crystal; space group; case; measured; functional; remark; result
half-Heusler LiMgP; -; -; -; PBEsol; -; directionally averaged hole effective mass (harmonic mean) 0.380 m_0
GaP; R-3m; -; GaP (F-43m): Debye temperature = 446 K (300 K); PBE; -; Debye temperature Θ_D from the average sound velocity 422.4 K
HfZr2N3; Immm; -; -; PET-OMat-S (machine-learned potential); -; bulk elastic modulus 241 GPa
TiPbCSn; P3m1; external pressure of 4 GPa; -; LDA; -; total magnetic moment per atom 0.1 μ_B/atom
Mo2Se3Te; P3m1; -; -; PBE+D3(BJ); -; mean atomic volume 21 Å3/atom
Rb2AgCrF6; Fm-3m; under uniaxial strain of -3% in the [110] direction; -; SevenNet-0 (machine-learned potential); -; mean atomic volume 17 Å3/atom
Ru2CoPdSi8; R-3m; -; -; PBE; -; mean atomic volume 15 Å3/atom
RuCo; R-3m; -; -; PBEsol; not the ground state; "ρ 11.21 g/cm³; mean nearest-neighbour (NN) spacing 2.540 Å; lattice parameter along the a axis 2.578 Å; lattice constant c 12.35 Å; average nearest-neighbor distance at the 12-coordinate Ru site 2.559 Å"
MnCoC2O6; R-3; -; -; PET-OMat-S (machine-learned potential); -; mean atomic volume 10 Å3/atom
Pb3S2Te; I4/mmm; -; -; LDA+SOC; doubtful: it includes the strain energy of another functional's geometry; formation energy -0.4 eV/atom
berndtite (SnS2); P-3m1; -3% uniaxial deformation along [11-20], cell otherwise fixed; -; SevenNet-l3i5+D3(BJ) (machine-learned potential); -; "strain energy 8.111 meV/atom; σ (uniaxial, tension positive) -4.016 GPa"
alpha-Sn; Fd-3m; -; "C11 = 69 GPa (semiconducting form), C12 = 29.3 GPa (semiconducting form), C44 = 36.2 GPa (gray tin, 300 K); Sn (I41/amd): shear modulus = 21 GPa, Young's modulus = 55 GPa (polycrystal, rolled)"; r2SCAN; -; "DOS near E_F (about ±0.2 eV) 0.031 states/eV per atom; Voigt–Reuss–Hill shear modulus 25.21 GPa; modulus of elasticity (Hill average) 63.41 GPa; elastic tensor component C11 67.15 GPa; elastic tensor component C12 31.87 GPa; elastic tensor component C44 32.02 GPa"
Pb6Se5Te; P3m1; -; -; SevenNet-0 (machine-learned potential); without LO-TO splitting; maximum zone-center phonon frequency (no LO-TO splitting) 131 cm-1
ScF3; P-3m1; -; -; PBEsol; -; "lowest ω_opt(Γ) (< 0 if imaginary) 157.3 cm-1; relative permittivity ε_r (electronic contribution, averaged over directions) 2.839"
Rh3CoO6; Amm2; -; -; r2SCAN; -; total magnetic moment per atom 0.3 μ_B/atom
TiZr2SiO8; Cmm2; -; -; HSEsol; -; computed smallest valence-to-conduction band gap at the same k-point 3.669 eV
TaWNi3Cu; R3m; -; -; MACE-MPA-0 (machine-learned potential); -; elastic tensor component C44 90.63 GPa
GeSnO4; P63mc; -; -; PBE; -; mean atomic volume 25 Å3/atom
matlockite-type SrFBr; P4/nmm; -; -; WC; -; m_e* 0.51 m_0
huntite-type LaFe3B4O12; -; -; -; revTPSS; not the ground state; largest on-site spin moment 4.094 μB
MgCdS2; P3m1; -; -; PET-OMat-S (machine-learned potential); -; mean atomic volume 25 Å3/atom
Sn2PtSe6; P-3m1; -; -; PET-MAD-S 1.6+D3(BJ) (machine-learned potential); -; mean atomic volume 24 Å3/atom
AgPb3; Pm-3m; -; -; PBE; -; computed energy gap 0.0 eV
ZrSnS2Se2; P3m1; under uniaxial strain of -2% in the [1-100] direction; -; PBE+D3(BJ); -; computed smallest valence-to-conduction band gap at the same k-point 1.039 eV